Calculated properties

According to PBEsol on HSE06 geometries, Be replacing Si in alpha-quartz SiO2 (charge -1, spin 1/2, about C1 symmetry, nucleus: O with 1 Si at 1.62 Å and 1 Be at 1.64 Å, 2.27 Å from the atom with the most spin) has a ¹⁷O hyperfine coupling (A_xx + A_yy + A_zz)/3 of -35.4 MHz, a ¹⁷O anisotropic hfi parameter (A∥ − a)/2 of -65.0 MHz, an oxygen-17 quadrupole coupling constant (QCC) of -5.99 MHz and a spin density integrated over the atom's Voronoi cell of 0.424 electrons.

At the DD-PBE0 on HSE06 geometries level, Mn replacing Hf in baddeleyite-type HfO2 (charge 0, spin 3/2, about C1 symmetry, nucleus: O with 1 Mn at 1.93 Å and 2 Hf at 2.14 to 2.19 Å, 1.93 Å from the atom with the most spin) shows a ¹⁷O hyperfine coupling (A_xx + A_yy + A_zz)/3 of 2.03 MHz, a ¹⁷O anisotropic hfi parameter (A∥ − a)/2 of 4.73 MHz, an oxygen-17 quadrupole coupling constant (QCC) of -5.74 MHz and a spin density integrated over the atom's Voronoi cell of -0.013 electrons.